| Crystal | System | Functional | Remark | log10 k_fwd (k_fwd in s⁻¹, adsorbed reactant) at 250 °C |
|---|---|---|---|---|
| SiOCH model surface of methylated a-SiO₂ (2.8 Si-CH₃/nm², 1.4 OH/nm²) | reaction O-H* + Ru(tmm)(CO)3 → O-Ru(CO)3(tmm·H)* (Ru(tmm)(CO)3 = tricarbonyl(trimethylenemethane)ruthenium) at a full inhibitor layer of butyltrihydroxysilane (bound by Si(nBu)(OH)3 → SiC4H11O3* + H*; 2.8 per nm²), in-plane cell area 1.45 nm², pressure of the gas 10 Pa | transition-state theory on ωB97M-V//r2SCAN+rVV10 | not checked against measurements; from a constrained structure, not a true saddle; one patch of a glass that a learned potential made; the slab may have a lower form; the true top may be higher; with estimated vibrations | -7.9 |